bare Ru(0001), Br atom (bonded to 3 Ru of the surface; one of 3 alike) of reacted SiBr4 (split into BrSi (on Ru) and 3 × Br (on Ru)), coverage 0.99 per nm²
functional: r2SCAN ΔSCF on r2SCAN+rVV10 geometries
remark: its lab check passed, but had no case like this; other products may be lower
binding energy of the Br 3d5/2 photoemission line (zero at the Fermi level, calibrated using one measured line): 69.25 eV

clean NiAl(110), Br atom (bonded to Al and 2 Ni of the surface) of reacted HBr (split into Br (on Al and Ni) and H (on Ni)), coverage 1.08 per nm²
functional: PBEsol ΔSCF on r2SCAN+rVV10 geometries
remark: its lab check passed, but had no case like this; other products may be lower
binding energy of the Br 3d5/2 photoemission line (zero at the Fermi level, calibrated using one measured line): 69.30 eV